DFT-HSE06 gives TiP4 (C2/c) a volume of 17 Å³/atom.
DFT-PBEsol predicts that a (100)-oriented surface of orthorhombic InZr₅ (#65) (film 6.6 angstroms in thickness) has a work function of 3.9 eV.
DFT-r2SCAN predicts that the Ag(Ni) defect (5-fold site) in orthorhombic As₄La₂Ni₃Pt (#21) (substitution level 1/9) has a substitution energy of 1.2 eV.
DFT-HSE06 gives a (010)-oriented surface of orthorhombic scandium(III) telluride (#71) (film 11.5 angstroms in thickness) a surface energy of 0.2 J/m2.
EV93 predicts that a (110)-oriented surface of monoclinic Pb₂SeTe (#10) (film 11.5 angstroms in thickness) has an ionization potential of 4.3 eV.
DFT-r2SCAN predicts that the (110) surface of CrTi2Te4 (C2/m) (10.8 Å film) (remark: doubtful) has a magnetic moment of 0.6 μB/atom.
DFT-r2SCAN predicts that the Sb(Mg) defect in monoclinic CoF₅Mg (#15) (substitution level 1/8) (remark: not the ground state) has a lattice constant a of 8.468 Å, a lattice constant b of 6.188 Å, a lattice constant c of 7.312 Å, a mean distance from the doped site to its 5 nearest neighbours of 2.141 Å and a change in volume per atom of 2.752 %.
DFT-HSE06 predicts that the P(S) defect in tetragonal zirconium monosulfide (#129) (substitution level 1/16) has a substitution energy of 0.3 eV.
DFT-HSE06 predicts that orthorhombic Al₂Ni₃Y (#65) has a calculated band gap of 0.0 eV.
In the lab, undoped SnO2 (P42/mnm) shows a band gap of 3.5 eV (approximate). DFT-HSE06 predicts that Ta substituting for Sn in rutile SnO2 (P42/mnm) (1 in 8) has a calculated widest gap near the Fermi level of 3.032 eV and a calculated gap between filled and empty levels of 0.000 eV.
DD-PBE0 gives the neutral V(Cd) defect (site 2 of 3) in monoclinic Cd₃HgSe₆Zn₂ (#8) (periodic cell with 36 atoms) (remark: doubtful) a net spin moment of the cell of 2 μB.
DFT-PBEsol predicts that Ni6CuAgAl4 (I4/mmm) has a bulk modulus of 173 GPa.